According to r²SCAN+rVV10, the Mn_Si defect in PtHfSi [Pnma, #62] (1 in 8) (remark: doubtful: the moment doesn't fit the electron count, so bands are partly filled on this k-mesh) has a calculated highest occupied to lowest unoccupied eigenvalue gap of 0.000 eV.

At the BEEF-vdW level, a neutral Ga vacancy (site 1 of 2) in MnRh4NiGa2 [P4/mmm] (32-atom cell, from the pure elements) (remark: doubtful: it includes the strain energy of another functional's geometry) shows an E_form of 2.95 eV.

According to HSE12+SOC, an atomically thin sheet of Pt3SnS4Se4 [Cm, #8] (2 layers) (remark: doubtful) has an ionization energy of 6.33 eV.

According to PBEsol, a neutral Ga vacancy (site 2 of 2) in In2Ga3N5 [Imm2] (30-atom cell, from the pure elements) has an E_form of 7.70 eV.

According to SevenNet-0 (machine-learned potential), AgPtZrMg [F-43m, #216] has a volume per atom of 18.3 Å^3/atom.

According to HSE06, the (100) face of Mo2Ti3WC6 [C2/m, #12] (13.7 Å film) (remark: doubtful: it includes the strain energy of another functional's geometry) has a surface energy per unit area of 3.26 J/m².

According to r2SCAN, the (001) face of In6Ti5 [Immm, #71] (6.6 Å film) has a surface energy per unit area of 1.38 J/m².

At the r²SCAN+D3(BJ) level, the neutral Ta_Mo defect in TaMo2VS8 [Imm2, #44] (24-atom cell, from the pure elements) shows an E_form of -0.65 eV.

At the PET-OMAD-S (machine-learned potential) level, a neutral Ru-on-W antisite in WRu5Si4 [P4/mmm] (40-atom cell, from the pure elements) shows an E_form of 0.24 eV.

At the HSE06 level, the (010) surface of TaMoN [Cm] (4.4 Å film) shows a work function φ of 3.65 eV.

At the LDA level, the neutral V_Sr defect in Pd3SrSi [P4/nmm, #129] (40-atom cell, from the pure elements) (remark: doubtful: it includes the strain energy of another functional's geometry) shows an E_form of 5.17 eV.

According to r²SCAN+D3(BJ), the Li_Ta defect (site 2 of 2) in 6R-TaS2 [R3m, #160] (1 in 8) has a cell parameter a of 3.360 angstrom, a unit-cell edge length c of 35.36 angstrom, an average distance from the dopant site to its 6 nearest neighbors of 2.539 angstrom and a change in average atomic volume of -0.047 %.

According to PBEsol, ordered Mg0.5Cd0.5Zr3 [Cmmm, #65] has a formation energy from the elements of -0.05 eV atom⁻¹.

According to HISS, Pd4Rh2La2B [P4/mmm, #123] has a mean density of states in a window of roughly ±0.4 eV centred on EF of 0.142 states/eV per atom.

At the rVV10 level, the neutral V_Pt defect (site 2 of 2) in Pt3SnSe8 [P-3m1, #164] (36-atom cell, from the pure elements) shows an E_form of 2.78 eV.

At the SOGGA level, the neutral V_Hf defect in a sheet of TiHf2Te6 (27-atom cell, from the pure elements) (remark: doubtful: it includes the strain energy of another functional's geometry) shows an E_form of 4.63 eV.

According to LDA, the (010) face of Al2Ga3P4Sb [Imm2, #44] (7.9 Å film) has an ionization energy of 4.91 eV.

According to HSE06, Mg6Hg4S2TeSe7 [Pm, #6] (remark: doubtful: it includes the strain energy of another functional's geometry) has a formation energy referenced to the R3m phases of Hg2Mg3SSe4 and Hg2Mg3STe4 of -14.06 meV per atom.

According to r²SCAN+rVV10, the (010) face of WHfMn2O8 [Cmmm, #65] (7.0 Å film) (remark: not the ground state) has an ionization energy of 6.69 eV.

According to HISS+SOC, the (010) face of CuYSTe [P21/c, #14] (3.7 Å film) has an ionization energy of 5.12 eV.

According to PET-MAD-S 1.6+D3(BJ) (machine-learned potential), I substituting for Te (next to 1 Hg and 3 Zn) in HgZn3SeTe3 [P3m1] (1 in 12) has a substitution energy E_sub of 0.11 eV.

According to PBEsol, CuTiHf [P4/nmm, #129] has a mean density of states in a window of roughly ±0.2 eV centred on EF of 0.588 states/eV per atom.

According to PET-OMat-S+D3(BJ) (machine-learned potential), the Sc_Ti defect (site 2 of 2) in Ti3Sr2O8 [C2/m, #12] (1 in 6) has a substitution energy E_sub of 1.00 eV.

According to r2SCAN, CaSnTeO6 [P312] has a cell parameter a of 5.287 angstrom, a unit-cell edge length c of 5.011 angstrom, a ρ of 5.234 g/cm^3, an average nearest-neighbor distance ⟨dNN⟩ of 2.001 angstrom and a Te–neighbour distance averaged over the 6 closest atoms of 1.933 angstrom.

At the LDA level, La4SbP2Se [P2/m] shows a mean density of states in a window of roughly ±0.4 eV centred on EF of 0.294 states/eV per atom.

At the r²SCAN-L level, the neutral V_La defect (next to 4 Bi and 8 La) in BiSnLa6 [P4/mmm, #123] (32-atom cell, from the pure elements) (remark: doubtful: it includes the strain energy of another functional's geometry) shows an E_form of 0.73 eV.

At the PBEsol level, the (110) face of GaAgMgCa [F-43m, #216] (9.8 Å film) (remark: doubtful) shows a mean density of states in a window of roughly ±0.2 eV centred on EF of 0.398 states/eV per atom.

At the HSE06 level, the (100) face of Zn6AuPt2 [C2/m, #12] (8.1 Å film) shows a calculated bandgap energy of 0.00 eV.

According to r2SCAN, the neutral Sn_In defect in SnNiIn [F-43m, #216] (24-atom cell, from the pure elements) has an E_form of 0.16 eV.

According to HISS, the (001) face of Rh2Ta [Cmcm, #63] (7.8 Å film) (remark: doubtful: it includes the strain energy of another functional's geometry) has a surface energy per unit area of 2.82 J/m².

At the r2SCAN level, Cd substituting for Ag (site 2 of 4) in Ag9Ga2Sn [P4/mmm] (1 in 18) (remark: doubtful) shows a substitution energy E_sub of 0.02 eV.

At the LDA level, Cl substituting for S (site 1 of 3) in Zn6S3SeTe2 [P1] (1 in 6) shows a calculated largest spacing between adjacent energy levels near the Fermi level of 0.607 eV and a calculated highest occupied to lowest unoccupied eigenvalue gap of 0.000 eV.